compound, case, functional, remark, result
tetragonal (P42/nmc) Hf0.5Zr0.5O2 doped with 6.25 at.% Ge (cation basis), "lattice-matched to the polar phase's (111) plane under +1% biaxial strain, own minimum-energy orientation, cation disorder from a single Hf15Zr15Ge2O64 SQS", r2SCAN+rVV10, "the tetragonal cell is distorted, and is tetragonal only on average", average AIM (Bader) charge of Ge 2.49 e; average AIM (Bader) charge of Hf 2.73 e; average AIM (Bader) charge of Zr 2.70 e; average AIM (Bader) charge of O -1.35 e
Ge-doped polar orthorhombic ZrO2 (Pca2₁) with Ge on 6.25% of cation sites, "(111) film, in-plane biaxial strain -2%, a single quasi-random Zr30Ge2O64 configuration", r2SCAN+rVV10, -, average AIM (Bader) charge of Ge 2.53 e; average AIM (Bader) charge of Zr 2.69 e; average AIM (Bader) charge of O -1.34 e